Simulation summary

Compound, Space group, Method, Result
orthorhombic Sc4P3S, #65, r²SCAN, lightness in the CIE L*a*b* color space 66; a* (CIELAB colour) -2; b* (CIELAB color) -3; C* 4
hexagonal HfRuGe, #189, r²SCAN, volume per atom 16.2 Å^3/atom